First-principles data

According to DFT-r2SCAN, layered hexagonal (held flat) AlN with Er on 16.7% of the cation sites (stress-free, one quasi-random Al40Er8N48 cell) (remark: not checked against measurements) has an a-axis lattice parameter of 3.396 Å and a c-axis lattice constant of 4.369 Å.
According to DFT-HSE06, rhenium germanide (Re₃Ge₇) [Cmcm] (r2SCAN-relaxed structure, a < b < c) has a ⟨vF⟩ of 3.42 ×10⁵ m/s.
According to harmonic transition-state theory on RPBE//rev-vdW-DF2, the reaction SiHCl3* → SiCl3* + H* on Si/Ti-terminated C54-TiSi2(131) (axes a < b < c) (remark: further bonds break past the saddle) has a log10(kf/s⁻¹) at 200 °C of 12.1, a log10(kf/s⁻¹) at 300 °C of 12.3, a log10(kf/s⁻¹) at 400 °C of 12.4, a log10 of the reverse rate constant in s⁻¹ at 300 °C, per site at unit coverages of 2.8 and a base-10 logarithm of the reactive sticking coefficient at 300 °C of -4.3.
At the r2SCAN+rVV10 level, Pt-for-Mo substitution in a freestanding 2H-phase MoS₂ monolayer (remark: such values missed their lab check) shows an acceptor level (−1/0) above Ev of 1.32 eV, an acceptor level (−1/0) below Ec of 0.45 eV, a vacuum-referenced (0/-1) charge transition level of -4.84 eV, a double acceptor level (−2/−1) above Ev of 2.32 eV, a double acceptor level (−2/−1) below Ec of -0.55 eV and a vacuum-referenced (-1/-2) charge transition level of -3.84 eV.
According to r2SCAN on r2SCAN+rVV10 geometries, an N atom (in C9H17HfN2; bonded to 2 C and Hf, and to Ti of the surface; one of 2 alike) of the adsorbed product of the step HfCp(NMe2)3 → Hf(C5H5)(NMe2)2* + NMe2* on bare TiN(100) (coverage 0.86 per nm²) (remark: the program warned about the relaxation's electronic state; the product may have lower forms) has an atoms-in-molecules (AIM) charge on N in the ground state of -1.31 e.
At the B3LYP-D4/C-PCM with no outer waters level, [TiF(OH)₄]⁻(aq) (TBP geometry, singlet) shows a titanium–fluorine bond length of 1.904 Å, a shortest bond distance r(Ti–OH) of 1.876 Å and a longest Ti–O(hydroxide) bond length of 1.894 Å.
At the PBEsol on rescaled r2SCAN geometries level, a neutral carbon-site vacancy (V_C) in tantalum aluminum carbide (Ta₂AlC) [P6₃/mmc] (with pure carbon as the reservoir for the removed atom) (remark: not checked against measurements) shows a ΔEf of 2.27 eV.
At the HSE06+rVV10 on r2SCAN+rVV10 geometries level, one Bi atom on free-standing monolayer 1H-MoS2 with O in place of both S atoms of one column (remark: the same calculation in r2SCAN+rVV10 missed its lab check) shows an E_ads at the most favorable site, referenced to the isolated atom, positive for binding of 0.44 eV, a penetration transition-state energy vs. free atom of 5.89 eV, a relative energy of the deepest site (zero: adatom on pristine sheet) of -0.07 eV and an energy relative to an adatom on the pristine sheet at the transition state for passing through of 6.26 eV.
According to DFT (LDA), Hf₀.₅Zr₀.₅O₂:Ge (25 cat%) in the monoclinic P21/c phase (fully relaxed Hf₁₂Zr₁₂Ge₈O₆₄ supercell, one special quasi-random structure) (remark: the monoclinic phase is strongly distorted) has a mean static dielectric constant at fixed strain of 20.2, a lowest principal static dielectric constant at constant strain of 15.9, an intermediate principal component of the static permittivity tensor (clamped) of 19.7 and a largest eigenvalue of the static dielectric tensor at fixed strain of 25.1.
According to rev-vdW-DF2, the band of the bend of CH bonded to three C (mixed with the umbrella of CH3 bonded to Si; 7 modes per cell) at the reacting site after the step C-H* + SiMe3(NMe2) → C-SiMe3* + HNMe2 on diamond(111), with one H on each top C atom (0.9 nm² cell) (remark: the product may have lower forms) has an intensity-weighted mean harmonic frequency of 1237 cm⁻¹.
According to RPBE, F at the fcc Ir Σ5 (210)[001] symmetric tilt GB (area per solute atom of 0.83 nm²) (remark: only its sign in r2SCAN was checked against measurements; a lower, rearranged form isn't counted; the fracture surfaces are metastable) has a Rice-Wang change in work of separation per solute atom, solute left in its as-cleaved position (negative if embrittling) of -2.70 eV.
At the harmonic transition-state theory on rev-vdW-DF2 level, Ir(CH₂CHCH₂)₃(a) → Ir(CH₂CHCH₂)₂(a) + CH₂CHCH₂(a), IrAl(110), Al/Ir termination (remark: this method missed its lab check on barriers; only an estimate, as no saddle converged) shows a log10(kf/s⁻¹) at 200 °C of 6.7, a log10(kf/s⁻¹) at 300 °C of 8.0, a log10(kf/s⁻¹) at 400 °C of 8.9 and a base-10 logarithm of the reactive sticking coefficient at 300 °C of -4.1.
According to r2SCAN+rVV10, one In atom on free-standing monolayer h-BN with a four-atom hole (one N and its three neighbours) whose 6 rim atoms each carry one H (remark: this method missed its lab check) has an E_ads at the most favorable site, referenced to the isolated atom, positive for binding of 0.48 eV, a penetration transition-state energy vs. free atom of 1.15 eV, a most favorable site energy measured from bulk indium of 2.17 eV, an E_f of the penetration transition state (μ_In = bulk In) of 3.80 eV, a relative energy of the deepest site (zero: adatom on pristine sheet) of -0.16 eV and an energy relative to an adatom on the pristine sheet at the transition state for passing through of 1.47 eV.
According to PBEsol on rescaled r2SCAN geometries, a freestanding (110) thin film (t = 1.03 nm) of intermetallic PtAl [P2₁3] (atomic layers: 18, termination: Al on Al/Pt (both surfaces), as-cut outer layer spacing: 0.65 Å, temperature: 300 K, current direction: [11̄0]) (remark: not checked against measurements) has a G_ball/W of 5.18 G₀/nm, an area-specific ballistic conductance G_bal/A of 0.389 ×10¹⁵ S/m², a ballistic conductance per unit area normalised by its bulk value of 1.92 and an electrical conductivity normalized to the bulk value for the same constant relaxation time of 1.55.
At the rev-vdW-DF2 level, the reaction 2 Ru(dmbd)(CO)3(g) + 3 SiH2I2(g) → Ru2Si3(s) + 6 C2H2(g) + 6 CO(g) + 7 H2(g) + 3 I2(g) (dmbd: 2,3-dimethylbutadiene) (remark: this method missed its lab check, putting depositions too far uphill) shows an electronic energy of reaction of 21.58 eV, a ΔrG at 200 °C, pi = 1 bar for every gas of 8.64 eV, a ΔrG at 300 °C, pi = 1 bar for every gas of 6.33 eV and a ΔrG at 400 °C, pi = 1 bar for every gas of 4.01 eV.
At the DD-PBE0 on HSE06 geometries level, Mn on Si's site in diamond cubic Si [Fd-3m] (charge -2, spin 5/2, about Td symmetry, nucleus: Mn with 4 Si at 2.43 to 2.44 Å, part of the defect and with the most spin) shows an atomic spin population (Voronoi partitioning) of 4.299 electrons.
At the ωB97X-D3(BJ) level, gaseous SeH(NMe2)⁺ (doublet, cation of: (dimethylamido)hydridoselenium) shows a centre-to-ligand Se–H distance of 1.468 Å, a Se–N separation of 1.776 Å and a hydrogen–selenium–nitrogen angle of 95 °.
At the r2SCAN ΔSCF on HSE06 geometries level, a Si atom (bonded to 1 H at 1.46 Å, 2 O at 1.63 to 1.67 Å and 1 C at 1.91 Å; bonded to the added H; 1.2 Å into the amorphous SiO2 from the interface at the C face (000-1) of 4H-SiC) at interstitial H (charge -1; 1.7 Å into the amorphous SiO2 from the interface at the C face (000-1) of 4H-SiC) in a stack of SiO₂ on the polar planes of SiC (4H polytype) (remark: atoms' shifts narrowly missed their lab check; one small model of the interface; atoms move off their sites; the frozen core made Si's shifts 12% too large in test molecules; includes this model's interface dipole) shows a Si 2p binding energy shift with respect to the average in the interior of defect-free 4H-SiC of 0.33 eV.
At the B2GP-PLYP-D3(BJ)//ωB97X-D3(BJ) level, the gas-phase dissociative ionization e⁻ + Y(EtCp)2 → Y(EtCp)⁺ (rearranged) + EtCp + 2 e⁻ (remark: not checked against measurements) shows an Eth (thermochemical, 0 K) of 9.51 eV.
At the r2SCAN+rVV10//rev-vdW-DF2 level, N₂ on Ru(101̄5) (remark: the same calculation in rev-vdW-DF2 missed its lab check) shows a binding energy to the surface (negative if bound) of -1.20 eV and a formation energy relative to NH₃(g) and H₂(g) of 0.79 eV.
At the transition-state theory on HSE06-D3(BJ)//r2SCAN+rVV10 level, ethanol adsorbed on methylated amorphous SiO₂ as a model for SiOCH, with 2.8 Si–CH₃ nm⁻² and 1.4 OH nm⁻² (1.45 nm² periodic slab, gas held at 10 Pa) (remark: not checked against measurements; one patch of a glass that a learned potential made; the slab may have a lower form) shows a common logarithm of the fraction of sites occupied by the intact molecule at equilibrium at 250 °C, disregarding reactions of -5.6.
At the r2SCAN+rVV10 level, hydroxylated bixbyite In₂O₃(111) (3.4 bridging OH nm⁻²) after exchange of 0.6 OH nm⁻² for Br (cell area 1.78 nm²) shows a mean Bader charge of added Br bonded to 2 In of -0.64 e and a mean bonded Br-In interatomic distance, added Br attached to 2 In of 2.858 Å.
At the HSE06 on r2SCAN geometries level, an O atom (bonded to 1 In and 2 Ga; 3.68 Å from the defect) at an O vacancy holding one H (charge -1; as H on metal; the missing O was bonded to 3 Ga; nearest metals Ga at 1.4 Å, Zn at 2.0 Å, Ga at 2.3 Å, Zn at 3.0 Å and Ga at 3.2 Å) in amorphous oxide with a metal composition of In:Ga:Zn = 1:2:1 (remark: such values missed their lab check; a learned potential made the glass; metals trap two of the electrons, and in HSE06 such forms are almost never as stable as charge +1) shows a C_Q(¹⁷O) of 5.86 MHz.
According to r2SCAN+rVV10, the reaction C3H9OSi* + H* → C3H10OSi at a full inhibitor layer of chlorotrimethylsilane (bound by SiMe3Cl + H* → SiC3H9* + HCl; 2.5 per nm²) on a-HfO₂ (6.7 OH/nm²) (supercell area of 1.19 nm²) (remark: one patch of a glass that a learned potential made) has a q_Bader of the reacting Hf atom at the transition state of 2.73 e and a q_Bader of the reacting H atom at the transition state of 0.64 e.